RbKCd2Cl4Br2 (space group I4/mmm); r2SCAN (remark: doubtful: the cell and its end members may not have kept one structure); energy of mixing from KCdCl2Br and RbCdCl2Br in the P4/mmm structure: 0.139 meV/atom